First-principles data

According to LDA, tetragonal FeInRh2 [P4/mmm, No. 123] has a DOS within ~0.2 eV of EF of 1.032 states/eV per atom, a ⟨vF⟩ of 2.009 10⁵ m/s, a spin polarisation in the vicinity of the Fermi level of -72.03 % and a largest on-site spin moment of 3.053 μB.
According to HSE06, monoclinic Ag2Ga2GeO6 [C2/m, No. 12] has an enthalpy of formation of -1.37 eV/atom.
According to HSE06, tetragonal Cl4Rb2Zn [I4/mmm, No. 139] has a wavenumber of the lowest-lying optical phonon at the Brillouin zone centre (negative if imaginary) of 41.95 cm-1.
At the r2SCAN level, CSi4 [C2/m] shows a polycrystalline transverse sound velocity of 5.846 km s⁻¹ and a Debye temperature from elastic constants of 768.0 K.
At the PBEsol level, hexagonal NiRu5 [P-6m2, No. 187] (cell parameters taken from Ru5Pt) shows a c-axis resistivity scaling figure of merit (ρ0λ) of 7.977 10⁻¹⁶ Ω m².
According to SG4, monoclinic Ir2TaZr [Pm, No. 6] has a DOS within ~0.2 eV of EF of 0.618 states/eV per atom and a ⟨vF⟩ of 3.843 10⁵ m/s.
According to r2SCAN, monoclinic LaMg2O6Ta [P21/c, No. 14] (remark: without LO-TO splitting) has a highest Γ-point phonon frequency of 790 cm-1.
According to WC, tetragonal SSeSnSr [P4/mmm, No. 123] has a volume of 26.7 A^3/atom.
At the PBEsol level, tetragonal AlMg5Pd [P4/mmm, No. 123] shows a bulk elastic modulus of 54 GPa.
At the vdW-DF2 level, tetragonal Al2SeSn [I-42d, No. 122] ((110) plane strained biaxially by +1%) shows a volume of 30.9 A^3/atom.
At the optB88-vdW level, tetragonal BMn2 [I4/mcm, No. 140] (at 8 GPa) shows a DOS within ~0.2 eV of EF of 0.784 states/eV per atom.
According to PBEsol, AgAl4Si [I41/amd] has a wavenumber of the lowest-lying optical phonon at the Brillouin zone centre (negative if imaginary) of 94.78 cm-1, a phonon-limited basal-plane resistivity at 300 K of 22.63 μΩ cm, a phonon resistivity ρph parallel to c at T = 300 K of 20.45 μΩ cm, an electron-phonon coupling parameter of 0.516 and an electronic mean free path ℓ at 300 K of 7.528 nm.
According to RPA@r2SCAN, cubic AuCd2Hf [F-43m, No. 216] has an enthalpy of formation of -0.15 eV/atom.
At the TM level, rhombohedral BiAlO3 [R3c] shows a volume of 11.0 A^3/atom.
At the r2SCAN level, orthorhombic Co2InY2 [Immm, No. 71] (cell parameters taken from Y2Ir2In) shows a total magnetic moment per atom of 0.43 μ_B/atom.
At the r2SCAN+D3(BJ) level, tetragonal As2GeSnTe4Ti4 [I-42m, No. 121] (at 4.5 GPa) shows a volume of 19.2 A^3/atom.
At the PBEsol level, tetragonal GeVZr [I4/mmm, No. 139] shows a DOS within ~0.2 eV of EF of 0.581 states/eV per atom.
At the r2SCAN+SOC level, monoclinic Cl3PZn3 [Pm, No. 6] shows a CBM effective mass of 0.30 m_e.
At the PET-OMAD-S (machine-learned potential) level, monoclinic ReSb4V [Cm, No. 8] shows a wavenumber of the lowest-lying optical phonon at the Brillouin zone centre (negative if imaginary) of 97.13 cm-1.
According to PBEsol, MnZnGa [P4/nmm] has a total magnetic moment per atom of 0.77 μ_B/atom.
According to PET-MAD-S 1.6 (machine-learned potential), triclinic BeGeNa2S3Se [P1, No. 1] has an isotropic shear modulus μ (Hill approximation) of 14.71 GPa, a polycrystalline Young's modulus (Hill) of 39.13 GPa, a highest Γ-point phonon frequency of the simulation cell of 554.5 cm-1, a ΔE_mix vs. I-4 Na2BeGeSe4 and I-4 Na2BeGeS4 of 1.149 meV/atom, a polycrystalline Poisson's ratio ν (Hill average) of 0.330 and a longitudinal acoustic velocity (polycrystalline average) of 4.453 km s⁻¹.
According to PET-OMAD-S (machine-learned potential), cubic Al3Ge [Pm-3m, No. 221] has a bulk elastic modulus of 73 GPa.
At the Tersoff (force field) level, SiGe7 [P-4m2] (at 2 GPa) shows a volume of 21.7 A^3/atom.
At the PET-OMat-S (machine-learned potential) level, tetragonal Cu2MgTi [P4/mmm, No. 123] shows an elastic tensor component C44 of 53.92 GPa and a polycrystalline Poisson's ratio ν (Hill average) of 0.303.
According to vdW-DF2, Zn3Te2Se [Immm] has a DOS within ~0.2 eV of EF of 0.502 states/eV per atom.
At the LDA level, Ir2AgAuSn8 [I4/mmm] (remark: doubtful: it includes the strain energy of another functional's geometry) shows a ΔE_mix vs. P4/mmm IrAuSn4 and P4/mmm IrAgSn4 of 0.597 meV/atom.
At the r2SCAN level, tetragonal AgHfZr [P4/nmm, No. 129] (cell parameters taken from ZrTaAg) shows a DOS within ~0.2 eV of EF of 1.171 states/eV per atom, an unscreened plasma energy averaged over polarisation directions of 4.994 eV, a basal-plane Drude plasma energy ħω_p of 5.591 eV, a Drude plasma energy ħω_p along the c axis of 3.508 eV, a direction-averaged resistivity scaling figure of merit (ρ0λ) of 7.956 10⁻¹⁶ Ω m² and a bulk resistivity × MFP, basal plane of 6.259 10⁻¹⁶ Ω m².
According to r2SCAN, Na2InGaTe4 [I-4] (at 8 GPa) has a volume of 27.2 A^3/atom.
At the PBEsol level, trigonal Co2CuNb3 [P-3m1, No. 164] (uniaxial [11-20] strain of +2%) shows a wavenumber of the lowest-lying optical phonon at the Brillouin zone centre (negative if imaginary) of 104.9 cm-1.
At the r2SCAN level, rhombohedral CuPd2Sn4 [R-3m, No. 166] ((10-10) plane strained biaxially by -0.8%) shows a strain along the (10-10) plane normal of 0.977 %.
At the r2SCAN level, cubic InIrMgZr [F-43m, No. 216] shows an orientationally averaged effective hole mass (harmonic average) of 0.544 m_e.
At the PET-OMAD-S (machine-learned potential) level, orthorhombic Al5As2Sb3 [Imm2, No. 44] shows a wavenumber of the lowest-lying optical phonon at the Brillouin zone centre (negative if imaginary) of 57.01 cm-1, an orientation-averaged phonon thermal conductivity at 300 K of 26.78 W/m-K and an orientation-averaged phonon thermal conductivity at 300 K for isotopically pure material of 27.15 W/m-K.